Computed values

RhSeF [C2/m, #12] by r²SCAN+rVV10 => layer exfoliation energy 22.9 meV Å⁻², E_exf 79 meV per atom, ionization potential of the 2D sheet 6.02 eV, 1L electron affinity 4.72 eV
BaZnPF [P4/nmm], P vacancy by r²SCAN with HSE06 band edges (remark: further charges may be stable) => (+/0) level relative to the valence band maximum 1.21 eV, (+/0) level's depth below the conduction band minimum 0.01 eV
SrTeO3 (100) [P21/c, #14], outermost layer O, subsurface Te, from the bulk band edges by HSE06 => valence band maximum below the vacuum level 6.2 eV
double perovskite Sr2CaTeO6 (010), outermost layer O, subsurface O and SrO, from the bulk band edges by r²SCAN => conduction band minimum below the vacuum level 2.4 eV
diamond-cubic Ge, As_Ge–S_Ge pair by HSE06 => total spin moment for q = +1 0 μ_B
C14H12Ag2N2O4 [C2/c, #15] by HSE06 => calculated monolayer bandgap Eg 3.32 eV
Cu2Al2Te3S [C2, #5], Si_Al, in the growth that favours it most by r²SCAN+rVV10 with HSE06 band edges => formation energy (EF = Eg/2) 1.41 eV
Rb2Te3 [Pnma, #62], O_Te, site 4c at 0.24 0.25 0.78, in the growth that favours it most by r²SCAN+rVV10 with HSE06 band edges (remark: further charges may be stable) => defect formation energy ΔHD,q (q = +1, EF = EV) 0.87 eV, defect formation energy ΔHD,q (q = 0, EF = EV) 1.23 eV, defect formation energy ΔHD,q (q = -1, EF = EV) 2.37 eV, defect formation energy ΔHD,q (q = -2, EF = EV) 3.36 eV